DFT results

[r2SCAN+D4] AgCu2Al3 (P2/m, monoclinic): D(E) averaged from about 0.2 eV below to about 0.2 eV above E_F = 0.292 states/eV per atom
[RPBE] HfN (Fm-3m, cubic), in the NbN lattice: D(E) averaged from about 0.2 eV below to about 0.2 eV above E_F = 0.288 states/eV per atom
[GGA-PBE] ZrC (Fm-3m), on the lattice of TiC: D(E) averaged from about 0.2 eV below to about 0.2 eV above E_F = 0.126 states/eV per atom
[PBE+D3(BJ)] CuAlOSe (R3m): D(E) averaged from about 0.2 eV below to about 0.2 eV above E_F = 0.242 states/eV per atom, ⟨v_F⟩ = 4.823 10⁵ m/s
[optB88-vdW] TeSe (P63mc, hexagonal): D(E) averaged from about 0.2 eV below to about 0.2 eV above E_F = 0.382 states/eV per atom, ⟨v_F⟩ = 3.238 10⁵ m/s
[LDA] CoNiSn2 (P4/mmm, tetragonal): D(E) averaged from about 0.2 eV below to about 0.2 eV above E_F = 0.757 states/eV per atom, ⟨v_F⟩ = 3.575 10⁵ m/s, spin polarization near E_F = -34.24 %, largest on-site spin moment = 0.344 μ_B
[r²SCAN] Fe3Ni3AlSb (Amm2, orthorhombic): D(E) averaged from about 0.2 eV below to about 0.2 eV above E_F = 0.741 states/eV per atom, spin polarization near E_F = -48.35 %, largest on-site spin moment = 2.594 μ_B
[revPBE] Y2NbTe2S (P-3m1), on the lattice of Y2SbTe2S: D(E) averaged from about 0.2 eV below to about 0.2 eV above E_F = 0.924 states/eV per atom
[GGA-PBE] LiPt2In3 (R3m, rhombohedral): D(E) averaged from about 0.2 eV below to about 0.2 eV above E_F = 0.427 states/eV per atom
[LDA] GeSiCSn (Pmm2, orthorhombic), at a pressure of 4 GPa: D(E) averaged from about 0.2 eV below to about 0.2 eV above E_F = 0.257 states/eV per atom, ⟨v_F⟩ = 8.543 10⁵ m/s
[r2SCAN+rVV10] WRuIr2 (Pmm2, orthorhombic), +2% axial strain along [001] at fixed cross-section: D(E) averaged from about 0.2 eV below to about 0.2 eV above E_F = 0.535 states/eV per atom, ⟨v_F⟩ = 5.308 10⁵ m/s
[GGA-PBEsol] FePtPdNi (Pmmm, orthorhombic): D(E) averaged from about 0.2 eV below to about 0.2 eV above E_F = 0.876 states/eV per atom, ⟨v_F⟩ = 2.987 10⁵ m/s, spin polarization near E_F = -57.56 %, largest on-site spin moment = 3.120 μ_B
[rev-vdW-DF2] ordered Hf0.5Zr0.5WMo (Imm2, orthorhombic): D(E) averaged from about 0.2 eV below to about 0.2 eV above E_F = 0.489 states/eV per atom
[PBE+D3(BJ)] HfSe2 (P63/mmc, hexagonal) (remark: doubtful): D(E) averaged from about 0.2 eV below to about 0.2 eV above E_F = 0.160 states/eV per atom
[r²SCAN] ThOs2Si2 (I4/mmm, tetragonal), +1.5% [001] uniaxial strain: D(E) averaged from about 0.2 eV below to about 0.2 eV above E_F = 0.506 states/eV per atom, energy relative to the unstrained structure = 2.795 meV/atom, uniaxial normal stress (compression negative) = 3.187 GPa
[GGA-PBEsol] Na3Sb (Pmm2, orthorhombic), +0.8% [010] uniaxial strain (remark: doubtful): D(E) averaged from about 0.2 eV below to about 0.2 eV above E_F = 0.221 states/eV per atom, ⟨v_F⟩ = 6.683 10⁵ m/s